Computed values

DFT (PBEsol) predicts that rhombohedral Ag1 Ir2 Li1 O6 (R3, rhombohedral) has a density of states within about 0.4 eV of the Fermi energy of 0.647 states/eV per atom.
r2SCAN+SOC predicts that Zr4CuP (P4/mcc) has a density of states within about 0.4 eV of the Fermi energy of 0.844 states/eV per atom.
HSE12 predicts that the neutral point defect Mn(Fe) in rhombohedral Fe1 Hf2 Mn3 (R-3m, rhombohedral) (24-site supercell) (remark: doubtful: the average over energy may be far from the value at the Fermi level itself, and can even change the other way) has a density of states within about 0.4 eV of the Fermi energy of 0.262 states/eV per atom.
HSE06 hybrid DFT predicts that Ca2AuZn4Si3 (P-4m2) has a density of states within about 0.4 eV of the Fermi energy of 0.206 states/eV per atom.
HSE06 hybrid DFT predicts that tetragonal ordered Mg0.5Zn0.5La2 (P4/mmm, tetragonal) has a density of states within about 0.4 eV of the Fermi energy of 0.959 states/eV per atom.
HSE06 hybrid DFT gives Ga substituting for Si in NiSi (Pmmn) (1 in 16) a density of states within about 0.4 eV of the Fermi energy of 0.186 states/eV per atom.
HSE06 hybrid DFT predicts that tetragonal As1 Pd1 Y1 (P4/nmm, tetragonal) has a density of states within about 0.4 eV of the Fermi energy of 0.059 states/eV per atom.
rVV10 gives the neutral point defect Vac(S) (site 2 of 8) in trigonal Mo2 S8 V1 W1 (P3m1, trigonal) (36-site supercell) a density of states within about 0.4 eV of the Fermi energy of 0.189 states/eV per atom, a spin polarisation near the Fermi level of 3.39 %, a M_tot per cell of 1.264 μ_B and a largest local magnetic moment (spin contribution) of 0.346 μ_B.
r2SCAN meta-GGA predicts that a neutral W vacancy (next to 1 Mo and 7 W) in W4Mo3 (R3m) (28-atom cell) has a density of states within about 0.4 eV of the Fermi energy of 0.506 states/eV per atom.
SOGGA11 predicts that Mg3Zr3Sc (Cmcm) has a density of states within about 0.4 eV of the Fermi energy of 0.761 states/eV per atom and a mixing energy relative to Mg3Zr4 and Mg3Sc4 in the I4/mmm structure of -8.669 meV/atom.
AM05 gives orthorhombic Ca1 Sn1 Zn1 (Pnma, orthorhombic) a density of states within about 0.4 eV of the Fermi energy of 0.254 states/eV per atom.
DFT (PBEsol) predicts that the neutral point defect Al(Zn) in triclinic Al4 Mg5 Zn4 (P-1, triclinic) (26-site supercell) has a density of states within about 0.4 eV of the Fermi energy of 0.404 states/eV per atom.
WC predicts that the point defect Cd(Ag) in hexagonal Ag2 La1 Mg1 (P63/mmc, hexagonal) (1 of 16 replaced) has a density of states within about 0.4 eV of the Fermi energy of 0.716 states/eV per atom.
DFT (PBEsol) gives AgInSe2 (P3m1) a density of states within about 0.4 eV of the Fermi energy of 0.189 states/eV per atom.
HSE06 hybrid DFT gives a neutral Sn vacancy (next to 1 Co and 8 Sn) in CoSn8 (P31m) (27-atom cell) a density of states within about 0.4 eV of the Fermi energy of 0.474 states/eV per atom.
HISS gives Nb3Te (Pm-3n) a density of states within about 0.4 eV of the Fermi energy of 0.387 states/eV per atom.
r2SCAN+D3(BJ)-ATM gives N substituting for C (next to 5 Al) in Al4Zr2C5 (R-3m) (1 in 15) a density of states within about 0.4 eV of the Fermi energy of 0.090 states/eV per atom.
r2SCAN meta-GGA predicts that orthorhombic Cr3 P3 Ta1 Ti2 (Amm2, orthorhombic) has a density of states within about 0.4 eV of the Fermi energy of 0.347 states/eV per atom, a shear modulus (VRH average) of 145.5 GPa, a VRH-averaged elastic modulus E of 361.0 GPa, a mixing energy relative to TaCrP and TiCrP in the P-62m structure of -31.30 meV/atom, a ν_VRH of 0.241 and a longitudinal wave velocity of the polycrystalline aggregate of 7.495 km/s.
HSE12 gives Ge substituting for C in Ti2GaC MAX phase (P63/mmc) (1 in 8) a density of states within about 0.4 eV of the Fermi energy of 0.256 states/eV per atom.
HSE06 hybrid DFT predicts that the point defect Zn(Cu) in orthorhombic Ba2 Cu1 O3 (Immm, orthorhombic) (1 of 5 replaced) (remark: doubtful: the cells may differ in a second way, such as a distortion that only some of them made, so their differences needn't come from the stated change) has a density of states within about 0.4 eV of the Fermi energy of 0.042 states/eV per atom.
r2SCAN meta-GGA gives Hg substituting for Zn in Hf4ZnGaN2 (P-6m2) (1 in 4) a density of states within about 0.4 eV of the Fermi energy of 0.291 states/eV per atom.
r2SCAN+rVV10 gives the point defect Au(Ru) in tetragonal Ru1 Sn2 (I4/mcm, tetragonal) (1 of 8 replaced) a density of states within about 0.4 eV of the Fermi energy of 0.498 states/eV per atom.
HSE06 hybrid DFT predicts that Ga substituting for Si in Y3FeAl3Si2 (P-62m) (1 in 6) has a density of states within about 0.4 eV of the Fermi energy of 0.322 states/eV per atom.
r2SCAN meta-GGA predicts that the neutral point defect V(Ta) (next to 8 Ta) in triclinic Nb3 Ta10 (P-1, triclinic) (26-site supercell) has a density of states within about 0.4 eV of the Fermi energy of 1.194 states/eV per atom.
N12 gives orthorhombic In15 V1 (Immm, orthorhombic) (closely spaced impurity pair) a density of states within about 0.4 eV of the Fermi energy of 0.570 states/eV per atom, a spin polarisation near the Fermi level of 10.93 %, a M_tot per cell of 4.754 μ_B and a largest local magnetic moment (spin contribution) of 2.093 μ_B.
N12 gives a neutral Pd vacancy (10-fold site) in ScPd7As2 (I4/mmm) (30-atom cell) a density of states within about 0.4 eV of the Fermi energy of 0.399 states/eV per atom.
HSE06 hybrid DFT predicts that the point defect Fe(Pt) in tetragonal In6 Pt1 (P4/mmm, tetragonal) (1 of 4 replaced) has a density of states within about 0.4 eV of the Fermi energy of 0.421 states/eV per atom, a spin polarisation near the Fermi level of -0.81 %, a M_tot per cell of 3.2 μ_B and a largest local magnetic moment (spin contribution) of 3.251 μ_B.
OFR2 gives the neutral point defect V(Al) in hexagonal Al1 C2 Sn1 Ti4 (P-6m2, hexagonal) (32-site supercell) a density of states within about 0.4 eV of the Fermi energy of 0.529 states/eV per atom.
r2SCAN+rVV10 gives monoclinic Se1 Sn2 Te5 Ti1 (Cm, monoclinic) a density of states within about 0.4 eV of the Fermi energy of 0.626 states/eV per atom.
r2SCAN+SOC predicts that the neutral point defect Pd(i) in orthorhombic Al1 Pd3 Zn2 Zr3 (Amm2, orthorhombic) (27-site supercell) has a density of states within about 0.4 eV of the Fermi energy of 0.569 states/eV per atom.
r2SCAN+SOC predicts that the neutral point defect V(Zr) (16-fold site) in monoclinic O2 Zn1 Zr4 (P21/m, monoclinic) (28-site supercell) has a density of states within about 0.4 eV of the Fermi energy of 0.444 states/eV per atom.
HSE06 hybrid DFT predicts that Nb substituting for Zr in ZrWO4 (I41/amd) (1 in 4) (remark: doubtful: the run may have ended in a false, metastable or unconverged electronic or spin state) has a density of states within about 0.4 eV of the Fermi energy of 0.352 states/eV per atom.